Computed values

[PBEsol+D3] GaAlSb2 (R3m), (11-20) surface, 8.8 Å film: computed band-gap energy = 0.74 eV
[HSE06@PBE] ilmenite-type MgSnO3: computed band-gap energy = 4.62 eV; vs expt.: MgSnO3 (phase not stated): optical gap = 3.38 eV (film, direct allowed, spray-deposited from 1:1 Mg:Sn solution, annealed at 500 C, Tauc plot)